* SrCaNI (R-3m), (11-20) surface, 7.7 Å film: PBEsol+D3(BJ) (remark: doubtful: it includes the strain energy of another functional's geometry) surface energy γ 0.96 J/m^2
* Rh1 Ta5 (P4/mmm), substitutional Sn impurity at the Ta site (site 2 of 3), 1 in 20: GGA-PBEsol substitutional energy -0.12 eV
* Pb3SnTeSSe2 (C2/m): SevenNet-0 (machine-learned potential) G_VRH 17.68 GPa, VRH-averaged elastic modulus E 46.16 GPa, highest Gamma-point phonon wavenumber of the calculated cell 177.1 1/cm, Hill-averaged Poisson ratio 0.306, polycrystalline longitudinal sound velocity 2.938 km s⁻¹, aggregate shear-wave velocity V_S 1.555 km s⁻¹
* Ag4 Al3 Ca2 Zn1 (P-4m2), neutral missing Ag atom (site 3 of 3), 30-atom cell, from the pure elements: r2SCAN meta-GGA defect formation energy 0.98 eV
* Mg2CuGa8 (Cmmm), In substituting for Ga (site 1 of 3), 1 in 24: r2SCAN+D4 mean density of states in a window of roughly ±0.4 eV centred on E_F 0.340 states/eV per atom
* Al3B2As5 (R3m), neutral B vacancy (site 2 of 2), 70-atom cell, from the pure elements: r2SCAN+SOC (remark: doubtful: it includes the strain energy of another functional's geometry) defect formation energy 1.44 eV
* YSc5N6 (P4/mmm), Hf substituting for Sc (site 2 of 3), 1 in 20: HSE06 hybrid DFT (remark: doubtful: it includes the strain energy of another functional's geometry) substitutional energy -0.27 eV
* Ag1 F6 V1 (C2/m): DD-RSH-CAM calculated largest energy gap near the Fermi level 3.646 eV, calculated ε(lowest unoccupied) − ε(highest occupied) 3.646 eV
* Ir3 V1 Y2 (R-3m): PET-OMAD-S (machine-learned potential) c44 44.93 GPa, Hill-averaged Poisson ratio 0.319, polycrystalline longitudinal sound velocity 4.594 km s⁻¹, aggregate shear-wave velocity V_S 2.370 km s⁻¹, Θ_D (elastic) 305.3 K
* In1 Ir1 Mg1 Zr1 (F-43m), substitutional Hg impurity at the In site, 1 in 8: HSE06 hybrid DFT calculated ε(lowest unoccupied) − ε(highest occupied) 0.000 eV
* Ag1 Mg1 Pd2 (P4/mmm), neutral missing Ag atom, 32-atom cell: rev-vdW-DF2 mean density of states in a window of roughly ±0.4 eV centred on E_F 0.357 states/eV per atom
* Au8 Ga2 Sc1 (P-1), (010) surface plane, 9.8 Å film: HSE06 hybrid DFT calculated E_gap 0.00 eV